DFT results

* rhenium titanium molybdenum telluride ReTiMo2Te8 (Pmm2, no. 25): rVV10 magnetization M 0.02 Bohr magnetons per atom
* TiSi2C2Sn (P3m1, no. 156), at a pressure of 8 GPa: vdW-DF magnetization M 0.02 Bohr magnetons per atom
* Fe-Co-Ni compound FeCoNi2 (Pmma, no. 51), (001) plane strained biaxially by +1.6%, remaining dimensions unchanged: DFT-PBE magnetization M 1.38 Bohr magnetons per atom
* silver nickel oxide AgNiO2 (P63/mmc, no. 194): DFT-PBE magnetization M 0.23 Bohr magnetons per atom
* manganese iron titanium oxide MnFeTi4O8 (F-43m, no. 216), under biaxial strain of +1% in the (001) plane: DFT-PBEsol magnetization M 0.47 Bohr magnetons per atom
* Fe-Co compound Fe4Co (Fmmm, no. 69), +2% strain applied along the [010] axis: DFT-PBE magnetization M 2.31 Bohr magnetons per atom
* Fe-Co-Ni compound Fe6Co5Ni (Pmmm, no. 47), +0.8% strain applied along the [010] axis: DFT-PBE magnetization M 2.18 Bohr magnetons per atom
* Fe-Pt-Ni compound FePt2Ni9 (P4/mmm, no. 123), +2% strain applied along the [001] axis: DFT-PBE magnetization M 0.79 Bohr magnetons per atom
* rutile MnF2 (P42/mnm, no. 136): PBE0 magnetization M 0.00 Bohr magnetons per atom
* lanthanum iron gallium oxide La2FeGaO6 (P4/mmm, no. 123): HSEsol (remark: doubtful) magnetization M 0.19 Bohr magnetons per atom
* Fe-Co compound Fe13Co3 (P4/mmm, no. 123): DFT-PBE magnetization M 2.23 Bohr magnetons per atom
* MnHg2Pb2 (Fmmm): DFT-PBEsol magnetization M 0.52 Bohr magnetons per atom
* KTiOSe (Pmm2, no. 25), under biaxial strain of -0.75% in the (100) plane: DFT-PBEsol magnetization M 0.25 Bohr magnetons per atom
* C14 Laves phase TiFe2, +3.6% axial strain along [0001] at fixed cross-section: DFT-r2SCAN (remark: doubtful) magnetization M 1.14 Bohr magnetons per atom
* titanium iron iodide TiFeI6 (R3, no. 146): rVV10 magnetization M 0.50 Bohr magnetons per atom
* manganese cobalt telluride MnCoTe2 (Pmma, no. 51), under biaxial strain of -3% in the (001) plane: WC magnetization M 0.52 Bohr magnetons per atom